Formula	Symmetry	Case	Method	Remark	Result
2H-molybdenum disulfide	-	oxygen–carbon complex (O_S–C_S)	HSE06	C_S–O_S(-1) has its parts in two layers; at or just beyond a band edge in HSE06	transition level above valence band (-1/-2) 1.44 eV; transition level below conduction band (-1/-2) 0.00 eV
BaSi(PO4)2	C2/m, #12	nitrogen incorporated on the oxygen sublattice, crystallographic position 8j, x/a = 0.02, y/b = 0.25, z/c = 0.33	HSE06	further charges may be stable	transition level above valence band (0/-1) 2.72 eV; transition level below conduction band (0/-1) 4.67 eV
cubic Zn2Ti3O8	-	titanium vacancy defect	HSE06	-	transition level above valence band (+4/+3) 0.44 eV; transition level below conduction band (+4/+3) 3.97 eV
Ag3Cu3P2S8	P1	Mg on Cu's site, site 1a at 0.49 0.84 0.25	r2SCAN with HSE06 band edges	further charges may be stable	transition level above valence band (+1/-1) 2.04 eV; transition level below conduction band (+1/-1) 0.29 eV
AgInSeS	Cc, #9	silver-on-indium antisite	HSE06	-	transition level above valence band (0/-1) 0.40 eV; transition level below conduction band (0/-1) 0.82 eV; transition level above valence band (-1/-2) 0.94 eV; transition level below conduction band (-1/-2) 0.29 eV
Ga4Sb3As	P-43m, #215	arsenic-on-gallium antisite	r2SCAN+rVV10 with HSE06 band edges	further charges may be stable	transition level above valence band (+1/0) 0.29 eV; transition level below conduction band (+1/0) 0.18 eV
orthorhombic germanium monosulfide	-	arsenic incorporated on the germanium sublattice	r2SCAN+rVV10 with HSE06 band edges	-	transition level above valence band (+1/-1) 1.07 eV; transition level below conduction band (+1/-1) 0.62 eV
hexagonal gallium nitride	-	phosphorus–calcium complex (P_N–Ca_Ga)	HSE06	Ca_Ga–P_N can rearrange into a lower defect	transition level above valence band (+1/0) 1.03 eV; transition level below conduction band (+1/0) 2.17 eV; transition level above valence band (0/-1) 1.10 eV; transition level below conduction band (0/-1) 2.10 eV